Simulation summary

r2SCAN+rVV10 run on GdAs (Fm-3m) finished: magnetic moment = 0.00 μB/atom
r2SCAN+rVV10 run on C18H10CrO5 (P-1) finished: electron occupation of the 2p subshell per oxygen atom = 4.4, band center ε_2p − E_VBM of occupied O states = -5.38 eV
DFT-r2SCAN run on K4Pm3AcO8 (R-3m) finished: average volume per atom = 18.1 Å³ per atom
DFT-r2SCAN run on LaCu4Au8 (I4/mmm) finished: reflectivity for light of wavelength 450 nm = 50 %, reflectivity for light of wavelength 550 nm = 59 %, reflectivity for light of wavelength 633 nm = 68 %, reflectivity for light of wavelength 650 nm = 70 %
DFT-r2SCAN run on Sn7Cl2F12 (P-6) finished: electron occupation of the 5s subshell per tin atom = 1.8, band center ε_5s − E_VBM of occupied Sn states = -3.73 eV, electron occupation of the 5p subshell per tin atom = 0.8, band center ε_5p − E_VBM of occupied Sn states = -4.14 eV, electron occupation of the 3p subshell per chlorine atom = 5.5, band center ε_3p − E_VBM of occupied Cl states = -2.02 eV
DFT-r2SCAN run on Mg14HfZn (Amm2) finished: resistivity–mean free path product along the worst axis = 27.2 ×10⁻¹⁶ Ω m²
DFT-r2SCAN run on Ca3Rh6Sn5 (Pmmn) finished: ⟨V_Bader⟩(Ca) = 13.7 Å³, ⟨V_Bader⟩(Rh) = 22.3 Å³, ⟨V_Bader⟩(Sn) = 22.9 Å³
DFT-r2SCAN run on CaY3Pt8 (P3m1) finished: ε″ (interband, 0.5 eV) = 69, ε″ (interband, 0.75 eV) = 63, ε″ (interband, 1 eV) = 40, ε″ (interband, 1.25 eV) = 35, ε″ (interband, 1.5 eV) = 27, ε″ (interband, 2 eV) = 19